Computed values

NaAlAs<sub>4</sub> (space group Pnma, orthorhombic) was studied in r²SCAN+rVV10, where its enthalpy of formation equals -0.4 eV per atom.

LiSrCuSiS<sub>4</sub> (space group Pc, monoclinic) was studied in a fit to the RPA's screening (on r²SCAN's bands), where its range-separation parameter equals 1.25 Å⁻¹.

Within r2SCAN meta-GGA, IrInAs (space group F-43m, cubic) is found to have a magnetic moment of 0.0 Bohr magnetons per atom.

TiWMoO<sub>8</sub> (space group P2<sub>1</sub>, monoclinic) was studied in r2SCAN meta-GGA, where its r2SCAN electronic dielectric constant equals 5.99.

Within r²SCAN+rVV10, Lu<sub>2</sub>ZrS<sub>5</sub> (space group C2/m, monoclinic) is found to have a bulk modulus of 49 GPa.

chalcopyrite zinc germanium arsenide was studied in r2SCAN meta-GGA, where its r2SCAN electronic dielectric constant equals 13.30.

Within a fit to the RPA's screening (on r²SCAN's bands), LiVCl<sub>6</sub> (space group R-3, rhombohedral) is found to have a range-separation parameter of 1.22 Å⁻¹.

TbCu2Ge2 (space group #139) was studied in r2SCAN meta-GGA, where its volume per atom equals 17 Å³/atom.